Calculated properties

r2SCAN run on In2AsSe [R-3m] finished: Im ε_inter at ħω = 3 eV = 28, Im ε_inter at ħω = 5 eV = 7.7
r2SCAN run on MoPd4Pt5 intermetallic [P4/mmm] finished: Im ε_inter at ħω = 0.5 eV = 190, Im ε_inter at ħω = 0.75 eV = 88, Im ε_inter at ħω = 1 eV = 60, Im ε_inter at ħω = 1.25 eV = 45, Im ε_inter at ħω = 1.5 eV = 33, Im ε_inter at ħω = 2 eV = 22
r2SCAN run on CaNi2Si2 [I4/mmm] finished: Im ε_inter at ħω = 0.5 eV = 58, Im ε_inter at ħω = 0.75 eV = 38, Im ε_inter at ħω = 1 eV = 24, Im ε_inter at ħω = 1.25 eV = 15, Im ε_inter at ħω = 1.5 eV = 10, Im ε_inter at ħω = 2 eV = 7.9
r2SCAN run on Ni2Ru2Rh [C2/m] finished: Im ε_inter at ħω = 3 eV = 19, Im ε_inter at ħω = 5 eV = 5.4
r2SCAN run on La5Ag2Au5 intermetallic [C2/m] finished: Im ε_inter at ħω = 3 eV = 6.1, Im ε_inter at ħω = 5 eV = 7.9
r2SCAN run on Ta4CSe5 [C2/m] finished: Im ε_inter at ħω = 0.5 eV = 17, Im ε_inter at ħω = 0.75 eV = 8.8, Im ε_inter at ħω = 1 eV = 9.5, Im ε_inter at ħω = 1.25 eV = 11, Im ε_inter at ħω = 1.5 eV = 14, Im ε_inter at ħω = 2 eV = 14
r2SCAN run on hafnium zirconium antimonide (Hf3Zr2Sb2) [C2/m] finished: Im ε_inter at ħω = 3 eV = 13, Im ε_inter at ħω = 5 eV = 10
r2SCAN run on scandium molybdenum silicide (Sc4MoSi3) [I4/mcm] finished: Im ε_inter at ħω = 0.5 eV = 57, Im ε_inter at ħω = 0.75 eV = 42, Im ε_inter at ħω = 1 eV = 25, Im ε_inter at ħω = 1.25 eV = 17, Im ε_inter at ħω = 1.5 eV = 17, Im ε_inter at ħω = 2 eV = 17
r2SCAN+rVV10 run on potassium copper scandium selenide (KCuScSe3) [P21/m] finished: Im ε_inter at ħω = 3 eV = 3.4, Im ε_inter at ħω = 5 eV = 5.7
r2SCAN run on strontium rhodium iridium silicide (SrRhIrSi2) [I-4m2] finished: Im ε_inter at ħω = 3 eV = 11, Im ε_inter at ħω = 5 eV = 6.2
r2SCAN run on BaSrMg2 [P4/mmm] finished: Im ε_inter at ħω = 3 eV = 6.3, Im ε_inter at ħω = 5 eV = 1.9
r2SCAN run on PtHg2 intermetallic [P4/mmm] finished: Im ε_inter at ħω = 3 eV = 8.5, Im ε_inter at ħω = 5 eV = 6.8
r2SCAN+rVV10 run on ordered CoTe0.5Se1.5 [C2/m] finished: Im ε_inter at ħω = 3 eV = 10, Im ε_inter at ħω = 5 eV = 5.8
r2SCAN run on TiTa6Ru5 intermetallic [Cmmm] finished: Im ε_inter at ħω = 0.5 eV = 82, Im ε_inter at ħω = 0.75 eV = 60, Im ε_inter at ħω = 1 eV = 49, Im ε_inter at ħω = 1.25 eV = 43, Im ε_inter at ħω = 1.5 eV = 38, Im ε_inter at ħω = 2 eV = 29
r2SCAN run on Mg2PdPt intermetallic [Fm-3m] finished: Im ε_inter at ħω = 3 eV = 8.5, Im ε_inter at ħω = 5 eV = 4.4
r2SCAN run on ScHfPt4Ge2 [Amm2] finished: Im ε_inter at ħω = 0.5 eV = 26, Im ε_inter at ħω = 0.75 eV = 16, Im ε_inter at ħω = 1 eV = 16, Im ε_inter at ħω = 1.25 eV = 14, Im ε_inter at ħω = 1.5 eV = 15, Im ε_inter at ħω = 2 eV = 20
r2SCAN run on HfTaAs [Pnma] finished: Im ε_inter at ħω = 3 eV = 15, Im ε_inter at ħω = 5 eV = 13
r2SCAN+rVV10 run on lanthanum indium tin telluride (LaIn2SnTe4) [P2/m] finished: Im ε_inter at ħω = 3 eV = 20, Im ε_inter at ħω = 5 eV = 6.3
r2SCAN+rVV10 run on La3GeSe2 [Immm] finished: Im ε_inter at ħω = 3 eV = 6.5, Im ε_inter at ħω = 5 eV = 7.6
r2SCAN run on Sc4Sn3 intermetallic [I-43d] finished: Im ε_inter at ħω = 3 eV = 12, Im ε_inter at ħω = 5 eV = 10
r2SCAN run on MgAg5Ga6 intermetallic [C2/m] finished: Im ε_inter at ħω = 0.5 eV = 138, Im ε_inter at ħω = 0.75 eV = 54, Im ε_inter at ħω = 1 eV = 35, Im ε_inter at ħω = 1.25 eV = 26, Im ε_inter at ħω = 1.5 eV = 23, Im ε_inter at ħω = 2 eV = 14
r2SCAN run on Ba4RhAg2 intermetallic [C2/m] finished: Im ε_inter at ħω = 3 eV = 8.0, Im ε_inter at ħω = 5 eV = 2.5
r2SCAN run on Y2NiAl3 intermetallic [P63/mmc] finished: Im ε_inter at ħω = 0.5 eV = 68, Im ε_inter at ħω = 0.75 eV = 44, Im ε_inter at ħω = 1 eV = 19, Im ε_inter at ħω = 1.25 eV = 19, Im ε_inter at ħω = 1.5 eV = 17, Im ε_inter at ħω = 2 eV = 21
r2SCAN run on WRh3 intermetallic [Pmmn] finished: Im ε_inter at ħω = 3 eV = 34, Im ε_inter at ħω = 5 eV = 10
r2SCAN run on MoNi2Pt intermetallic [Pnma] finished: Im ε_inter at ħω = 0.5 eV = 47, Im ε_inter at ħω = 0.75 eV = 48, Im ε_inter at ħω = 1 eV = 57, Im ε_inter at ħω = 1.25 eV = 43, Im ε_inter at ħω = 1.5 eV = 44, Im ε_inter at ħω = 2 eV = 47
r2SCAN run on barium manganese protactinium oxide (Ba4MnPa3O12) [Im-3m] finished: Im ε_inter at ħω = 3 eV = 0.33, Im ε_inter at ħω = 5 eV = 1.2
r2SCAN run on CaAcZnGa intermetallic [F-43m] finished: Im ε_inter at ħω = 0.5 eV = 44, Im ε_inter at ħω = 0.75 eV = 52, Im ε_inter at ħω = 1 eV = 29, Im ε_inter at ħω = 1.25 eV = 19, Im ε_inter at ħω = 1.5 eV = 23, Im ε_inter at ħω = 2 eV = 27
r2SCAN+rVV10 run on CaAg2Bi2 intermetallic [Cmcm] finished: Im ε_inter at ħω = 0.5 eV = 87, Im ε_inter at ħω = 0.75 eV = 52, Im ε_inter at ħω = 1 eV = 33, Im ε_inter at ħω = 1.25 eV = 19, Im ε_inter at ħω = 1.5 eV = 12, Im ε_inter at ħω = 2 eV = 8.0
r2SCAN run on ordered Ta0.5Nb1.5Se [C2/m] finished: Im ε_inter at ħω = 3 eV = 15, Im ε_inter at ħω = 5 eV = 11
r2SCAN run on LiCa2Al intermetallic [Fm-3m] finished: Im ε_inter at ħω = 3 eV = 7.7, Im ε_inter at ħω = 5 eV = 2.3
r2SCAN run on ordered Sc2Mg0.5Zn0.5Ga [R-3m] finished: Im ε_inter at ħω = 0.5 eV = 13, Im ε_inter at ħω = 0.75 eV = 25, Im ε_inter at ħω = 1 eV = 16, Im ε_inter at ħω = 1.25 eV = 20, Im ε_inter at ħω = 1.5 eV = 32, Im ε_inter at ħω = 2 eV = 23
r2SCAN run on BaCu4S4 [I4/m] finished: Im ε_inter at ħω = 3 eV = 1.8, Im ε_inter at ħω = 5 eV = 5.7